Calculations on BaPtSeO6 (space group P312, no. 149) (lattice fixed to that of BaPtTeO6) with GGA-PBEsol (remark: without LO-TO splitting) yield a highest zone-center phonon of 657 cm⁻¹. Calculations on Hg4Ag3 (space group I4/mmm) with PET-OMat-S (machine-learned potential) (remark: without LO-TO splitting) yield a highest zone-center phonon of 125 cm⁻¹. Calculations on Au2InGaTe4 (space group I-42m, no. 121) (lattice fixed to that of Ag2InGaTe4) with GGA-PBEsol (remark: without LO-TO splitting) yield a highest zone-center phonon of 197 cm⁻¹. Calculations on MnRh2Al3 (space group P4/mmm, no. 123) (+2% isotropic strain within the (110) plane) with r²SCAN (remark: without LO-TO splitting) yield a highest zone-center phonon of 382 cm⁻¹. Calculations on BeZn3S4 (space group P-43m, no. 215) (+1.6% uniaxial deformation along [001]) with LDA (remark: without LO-TO splitting) yield a highest zone-center phonon of 519 cm⁻¹. With r²SCAN, we obtain for BaAlBO3F2 (space group P6_3/m, no. 176) (remark: without LO-TO splitting) a highest zone-center phonon of 1290 cm⁻¹. Calculations on Ta2CrFe (space group Fm-3m, no. 225) (+2% isotropic strain within the (001) plane) with HSE06 (remark: without LO-TO splitting) yield a highest zone-center phonon of 319 cm⁻¹. Calculations on Rh3Ag2Sb (space group P-3m1) (+2.4% biaxial strain in the (0001) plane, other dimensions held) with PET-OMAD-S (machine-learned potential) (remark: without LO-TO splitting) yield a highest zone-center phonon of 208 cm⁻¹. With GGA-PBEsol, we obtain for Co2PtPd (space group P4/mmm) (remark: without LO-TO splitting) a highest zone-center phonon of 234 cm⁻¹. Calculations on Sc2PBi (space group P63/mmc) (at 0.5 GPa) with r²SCAN (remark: without LO-TO splitting) yield a highest zone-center phonon of 302 cm⁻¹. With HSE06, we obtain for In2CH2 (space group P-3m1, no. 164) (remark: without LO-TO splitting) a highest zone-center phonon of 1818 cm⁻¹. Calculations on ScInN2 (space group Cm, no. 8) with HSE06 (remark: without LO-TO splitting) yield a highest zone-center phonon of 622 cm⁻¹.